First-principles data

| Crystal | Case | Theory | Remark | Result |
|---|---|---|---|---|
| bare β-Si3N4(0001) | surface Si atom (bonded to H and 3 N; 0.2 Å below the adsorbate-free surface's top heavy atom) beside reacted H2 (split into H (on N) and H (on Si)), coverage 0.67 per nm² | r²SCAN+rVV10 | the surface is metastable, as it has a lower form; other products may be lower | bond length Si-H 1.47 Å; shortest bond length Si-N 1.63 Å; longest bond length Si-N 1.88 Å |
| Ge(100)-(2×1):H with H–Ge–Ge–H dimers | Si atom (in C4H12NSi; bonded to 2 H and N, and to Ge of the surface) of the adsorbed product of the step Ge-H* + SiH2(NEt2)2 → Ge-SiH2(NEt2)* + HNEt2, coverage 0.78 × 10¹⁴ cm⁻² | r²SCAN+rVV10 | the product may have lower forms | bond length Si-H 1.49 Å; bond length Si-N 1.71 Å; bond length Si-Ge (to the surface) 2.40 Å; height above the adsorbate-free surface's top heavy atom 2.2 Å |
| bare Pt(111) | Si atom (in SiH2; bonded to 2 H, and to 2 Pt of the surface) of the adsorbed product of the step SiH2Cl* → SiH2* + Cl* (earlier: SiH2Cl2 dissociates at its bond to Cl), coverage 0.94 per nm² | r²SCAN+rVV10 | the program warned about the relaxation's electronic state; the product may have lower forms | bond length Si-H 1.49 Å; shortest bond length Si-Pt (to the surface) 2.30 Å; longest bond length Si-Pt (to the surface) 2.31 Å; height above the adsorbate-free surface's top heavy atom 2.0 Å |
| α-cristobalite SiO₂(101) surface with 4.9 single silanol groups per nm² | Si atom (in C4H11O2Si; bonded to H and 2 O, and to O of the surface) of the adsorbed product of the step O-Si(OEt)3* → O-SiH(OEt)2* + MeCH=O (earlier: Si(OEt)4 binds at O-H and loses OEt as EtOH), coverage 0.61 × 10¹⁴ cm⁻² | r²SCAN+rVV10 | the product may have lower forms | bond length Si-H 1.47 Å; bond length Si-O 1.63 Å; bond length Si-O (to the surface) 1.61 Å; height above the adsorbate-free surface's top heavy atom 1.2 Å |
| Si(111) slab with every first-layer Si singly terminated by H | surface Si atom (bonded to H and 3 Si; 0.8 Å below the adsorbate-free surface's top heavy atom) beside reacted Br2 (split into 2 × Br (on Si)), coverage 0.87 × 10¹⁴ cm⁻² | r²SCAN+rVV10 | other products may be lower | bond length Si-H 1.49 Å; shortest bond length Si-Si 2.32 Å; longest bond length Si-Si 2.33 Å |